Relaxed structures from a DFT study of these cases, among others:
- MoO2Cl2 adsorbed on a full inhibitor layer of butanethiol (bound by BuSH → C4H9S* + ½ H2; 6.1 per nm²) on bare W(110)
- the reaction [C4H9S]* + MoO2Cl2 → Cl* + [C4H9S]MoO2Cl* at a full inhibitor layer of butanethiol (bound by BuSH → C4H9S* + ½ H2; 6.1 per nm²) on bare W(110)
- the reaction MoO2Cl2 → MoO2Cl* + Cl* at a full inhibitor layer of butanethiol (bound by BuSH → C4H9S* + ½ H2; 6.1 per nm²) on bare W(110)
- the reaction MoO2Cl2 → MoOCl2* + O* at a full inhibitor layer of butanethiol (bound by BuSH → C4H9S* + ½ H2; 6.1 per nm²) on bare W(110)
- MoO2Cl2 adsorbed on a full inhibitor layer of butanethiol (bound by BuSH → C4H9S* + ½ H2; 6.1 per nm²), less one molecule per cell, on bare W(110)
- the reaction MoO2Cl2 → MoOCl2* + O* at a full inhibitor layer of butanethiol (bound by BuSH → C4H9S* + ½ H2; 6.1 per nm²), less one molecule per cell, on bare W(110)
- the reaction MoO2Cl2 → MoO2Cl2* (between the inhibitors) at a full inhibitor layer of butanethiol (bound by BuSH → C4H9S* + ½ H2; 6.1 per nm²), less one molecule per cell, on bare W(110)
- the reaction MoO2Cl2 → MoO2Cl* + Cl* at a full inhibitor layer of butanethiol (bound by BuSH → C4H9S* + ½ H2; 6.1 per nm²), less one molecule per cell, on bare W(110)

They can include metastable forms and reference structures, such as a clean host or a free molecule. Learned potentials proposed many of the starting structures, and made any amorphous part.

A molecule (C4ClH9MoO2S), relaxed in r2SCAN+rVV10:
18
C4ClH9MoO2S
C -1.823 -0.212 1.747
C -0.808 -0.138 0.614
C 0.515 -0.792 0.977
C 1.507 -0.875 -0.171
S 2.16 0.759 -0.73
H -1.439 0.274 2.647
H -2.756 0.281 1.474
H -2.053 -1.248 2.002
H -0.633 0.911 0.357
H -1.215 -0.617 -0.284
H 0.971 -0.274 1.826
H 0.334 -1.823 1.305
H 1.073 -1.369 -1.04
H 2.406 -1.417 0.125
Mo 0.769 1.434 -2.43
O 0.115 0.035 -3.107
O 1.749 2.215 -3.554
Cl -0.869 2.857 -1.757
